Computed values

v2-sregTM gives Ga substituting for Si in Y3FeAl3Si2 (space group P-62m) (1 in 6) an electronic DOS in a window of about ±0.4 eV centered on the Fermi energy of 0.546 states/eV per atom.